DFT results

We ran r2SCAN+rVV10 on a bilayer of H-WSTe (S-W-Te from the bottom) on MoSe2 in AbA CbC stacking (sites lettered from the bottom, anions in capitals, strained to a common lattice) (remark: not checked against measurements) and found that its energy relative to AbA BaB stacking is 11.12 meV per unit cell, its interlayer spacing between the facing atomic planes is 3.183 Å, its electrostatic potential step (vacuum above minus below) is 1414.5 mV, its interlayer shear mode of rigid layers is 13.4 cm-1, its interlayer breathing mode of rigid layers is 25.4 cm-1 and its electron transfer from the lower layer to the upper is 1.98 ×10¹² cm⁻².

We ran CCSD(T)//ωB97X-D3(BJ) on gaseous W(CO)2 (name: dicarbonyltungsten) (remark: not checked against measurements) and found that its vertical ionization energy is 7.58 eV, its vertical electron affinity is 1.72 eV, its adiabatic electron affinity is 1.79 eV and its anion vertical detachment energy is 1.79 eV.

We ran ωB97M(2)//PBE0-D3(BJ) on the gas-phase reaction Ir(Me-amd)(chd) + H2 → IrH(chd) + HMe-amd (Me-amd: N,N'-dimethylacetamidinato, chd: 1,3-cyclohexadiene) (remark: not checked against measurements; the saddle lies below the separated products; oxidative addition wasn't searched) and found that its activation enthalpy at 298 K (one step, from separated reactants) is 57.7 kJ/mol.

When gaseous WCl5(NCMe)⁻ (triplet, anion of: (acetonitrile)pentachlorotungsten) is calculated with ωB97X-D3(BJ), the zero-point energy is 1.457 eV.

We ran r2SCAN with HSE06 band edges on a Ti interstitial (Ti<sub>i</sub>) in c-BN (remark: a lower state may be missing; less sure for a partly filled d or f shell; an unsure finite-size correction; the host's gap may be too narrow) and found that its transition level above valence band (+4/+2) is 1.23 eV and its transition level below conduction band (+4/+2) is 4.56 eV.

When bis(tert-butylimido)bis(dimethylamido)molybdenum adsorbed on amorphous MoO<sub>3</sub> slab with a surface OH density of 4.1 per nm², modeling the native oxide on molybdenum (simulation cell cross-section 1.46 nm²) is calculated with transition-state theory on HSE06-D3(BJ)//r2SCAN+rVV10 (remark: not checked against measurements; an electron probably moves on adsorption; one patch of a glass that a learned potential made; the adsorbed molecule is an ion), the Arrhenius activation energy of molecular desorption (250 °C) is 1.63 eV, the log10 of the rate constant of molecular desorption in s⁻¹ (150 °C) is 0.3, the log10 of the rate constant of molecular desorption in s⁻¹ (250 °C) is 4.1, the log10 of the rate constant of molecular desorption in s⁻¹ (350 °C) is 6.6 and the log10 of the rate constant of molecular desorption in s⁻¹ (450 °C) is 8.4.

We ran HSE06 on r2SCAN geometries on crystalline InGaZnO<sub>4</sub> (R3m) at a substitutional Sr doping level of 3.1×10²¹/cm³ (Zn-site fraction 25%) (gallium and zinc occupying different crystal layers, neutral dopant superlattice, r2SCAN cell parameters of the undoped host, SOC excluded) (remark: not checked against measurements; other states lie between the host-like edges) and found that its theoretical gap between the doped cell's filled and empty bands (at the sampled k-points) is 3.313 eV.

We ran r2SCAN+rVV10 on a perovskite cell of 8 SrTiO<sub>3</sub> units with 4 of its strontium atoms replaced by barium (one quasi-random cell, (001) film clamped to the lattice of SrVO3, space group P42mc, pseudocubic axes a ≤ b) (remark: not checked against measurements; for one orientation of the dopants) and found that its lattice constant a is 3.818 Å, its lattice constant b is 3.818 Å, its lattice constant c is 4.192 Å, its volume per formula unit is 61.12 Å³ and its mean bond angle at the anions that join octahedra is 168.6 degrees.

When the reaction PF* → F* + P* on Al-terminated RuAl(100) is calculated with RPBE//rev-vdW-DF2 (remark: no saddle, as the path falls straight to the products), the energy of the proposed path's top above the adsorbed reactant is 0.42 eV.

We ran r2SCAN+rVV10 on single Sn atom on suspended graphene with a one-ring pore (six C atoms removed) and O substituted at its 6 rim sites (at its adsorption site) and found that its Bader charge of Sn is 0.85 e and its shortest Sn-O distance is 2.79 Å.

We ran DD-RSH-CAM on Ca on the Hf site (Ca<sub>Hf</sub>) in ferroelectric orthorhombic HfO<sub>2</sub> and found that its transition level above valence band (0/-2) is 1.82 eV and its transition level below conduction band (0/-2) is 5.28 eV.

When a shorted FeCAP made of (001)-oriented Pca21 HfO<sub>2</sub> and Pd(111) electrodes (monodomain ferroelectric 8 cation layers thick, fcc Pd strained to be commensurate with it, sharp interfaces, zero of polarization at cubic fluorite) is calculated with RPBE on r2SCAN+rVV10 geometries (remark: not checked against measurements; the electrode is strained by up to 5.3%; an electrode reconstructed), the out-of-plane electric field in the film (negative if it opposes the polarization) is 2.2 MV/cm.

We ran RPBE//rev-vdW-DF2 on the CH<sub>3</sub>C(O)CHC(CH<sub>2</sub>)O adsorbate on a Sc/Si-terminated ScSi(010) slab (bulk axes c < a < b) (remark: the same calculation in rev-vdW-DF2 missed its lab check; the program warned about an electronic state) and found that its formation energy (against CH4(g), H2O(g) and H2(g)) is 4.04 eV.

We ran r2SCAN+rVV10 on a single H<sub>2</sub>O molecule on suspended graphene with a one-ring hexavacancy whose 6 edge carbons are substituted by nitrogen (at the physisorption minimum) and found that its largest displacement of an atom of the sheet is 0.03 Å and its net spin moment is 0.00 μB.

We ran r2SCAN on ZnO (wurtzite), Ca content 8.33% of cation sites (unstressed, one Zn<sub>44</sub>Ca<sub>4</sub>O<sub>48</sub> SQS, +P to −P along the lowest unconstrained path located, 48 f.u. switched) (remark: not checked against measurements) and found that its switching barrier is 52.4 meV per formula unit.

We ran HSE06-D3(BJ)//r2SCAN+rVV10 on the reaction C5HF6O2* + H2 → Hhfac + H* at a full inhibitor layer of hexafluoroacetylacetone (enol) (bound by Hhfac + NH2* → C5HO2F6* + NH3; 1.7 per nm²) on amorphous Si<sub>3</sub>N<sub>4</sub> with surface densities of 4.3 NH<sub>2</sub> and 4.3 NH per nm² (simulation cell cross-section 1.16 nm²) (remark: r2SCAN+rVV10 missed its lab check on layers' densities and losses; its edge-sharing tetrahedra may be unusually reactive; one patch of a glass that a learned potential made; the slab has a lower form) and found that its activation barrier (from the adsorbed state) is 2.06 eV, its transition-state energy (relative to the separated reactants) is 1.99 eV, its reaction energy (from the separated reactants to the adsorbed products) is 0.44 eV, its reaction energy (from the separated reactants to the separated products) is 1.07 eV and its desorption energy of the gaseous product is 0.63 eV.

When a surface Al atom (bonded to 3 O, and to Cl of the adsorbate; 0.3 Å above the adsorbate-free surface's top heavy atom) beside intact adsorbed SiMe3Cl on pristine (0001) facet of α-phase Al<sub>2</sub>O<sub>3</sub> (coverage = 0.73/nm2) is calculated with r2SCAN ΔSCF on r2SCAN+rVV10 geometries (remark: its lab check passed, but had no case like this; at best metastable, as a reacted form is lower), the core-level Al 2p3/2 binding-energy shift (relative to the substrate's own line) is -0.03 eV, the initial-state part of the Al 2p3/2 shift (relative to the substrate's own line) is -0.31 eV and the final-state (screening) part of the Al 2p3/2 shift (relative to the substrate's own line) is 0.28 eV.

We ran rev-vdW-DF2 on the reaction Mo(CH2CHCHCH2)(CH2CHCCH2)* → Mo(CH2CHCHCH2)* + CH2CHCCH2* on Mo(110) (remark: this method missed its lab check; the barrier may be far too high, as the path may not begin at the reactant's lowest pose) and found that its activation barrier from the adsorbed reactant is 1.22 eV.

We ran rev-vdW-DF2 on SiH2I2 adsorbed on Si-terminated tetragonal MoSi2(112) precovered with 16.9 Si per nm² (1.24 nm² cell) (remark: the surface itself rearranges; the layer rearranges into a lower form than its reference; the layer has a lower arrangement that the search missed) and found that its I-Si bond length within the adsorbate is 2.47 Å and its Si-H bond length within the adsorbate is 1.49 Å.

We ran r2SCAN on a Zn atom (bonded to 4 O; 3.34 Å from the defect) at an O vacancy (charge 0; the missing O was bonded to 2 In, 1 Ga and 1 Zn; nearest metals Zn at 1.8 Å, In at 1.8 Å, Ga at 2.3 Å, In at 2.6 Å and Zn at 3.3 Å) in amorphous In-Ga-Zn-O (In:Ga:Zn = 1:3:6) (remark: not checked against measurements; a learned potential made the glass; it may ionize in a larger cell; with the core hole its sign may differ) and found that its initial-state Zn 1s binding-energy shift (relative to its element's mean in the defect-free film) is 0.06 eV and its initial-state Zn 1s binding-energy shift (relative to the same atom without the defect) is 0.12 eV.

When a substitutional nitrogen impurity (N_O) in amorphous In-Ga-Zn-O of composition In:Ga:Zn = 10:1:1 (O site with Ga–O = 1.87 Å and In–O = 2.19, 2.31 Å before defect formation, E<sub>F</sub> = E<sub>CBM</sub>, chemical potentials from ½N<sub>2</sub> and ½O<sub>2</sub>) is calculated with r2SCAN (remark: a learned potential made the glass; not checked against measurements, and a related check on crystals missed; one site in one model; in a larger cell the conduction band may take its electrons), the formation energy (charge -1) is 4.57 eV.

When a free-standing (001) film of 11 cation layers cut from rutile (P42/mnm) SnO2 (bare) is calculated with r2SCAN+rVV10 (remark: not checked against measurements), the effective coordination number in cation layer 1 (counted from the surface, mean of both faces) is 4.0, the effective coordination number in cation layer 2 (counted from the surface, mean of both faces) is 5.9, the effective coordination number in cation layer 3 (counted from the surface, mean of both faces) is 6.0, the effective coordination number in cation layer 4 (counted from the surface, mean of both faces) is 6.0, the effective coordination number in cation layer 5 (counted from the surface, mean of both faces) is 6.0 and the effective coordination number in cation layer 6 (counted from the surface, mean of both faces) is 6.0.

We ran r2SCAN+rVV10 on an isolated Mo adatom on W(110) with 25% Pd in the top layer (remark: the added element's arrangement is assumed) and found that its distance to the nearest W atom (at the easiest hop's saddle) is 2.29 Å, its height above the clean surface's outermost atom (at the easiest hop's saddle) is 1.78 Å, its Bader charge (at the easiest hop's saddle) is 0.17 e and its magnitude of its Hirshfeld spin moment (at the easiest hop's saddle) is 0.77 μB.

When an F atom (bonded to W; accepting an H bond from O; one of 4 alike) of intact adsorbed WOF4 on (101)-oriented α-cristobalite SiO<sub>2</sub> with a single-silanol surface concentration of 4.9 × 10¹⁴ cm⁻² (coverage = 0.61/nm2) is calculated with PBEsol ΔSCF on r2SCAN+rVV10 geometries (remark: its lab check passed, but had no case like this), the core-level F 1s binding energy (from the vacuum level of the adsorbate-free surface, calibrated to one measured line) is 691.88 eV.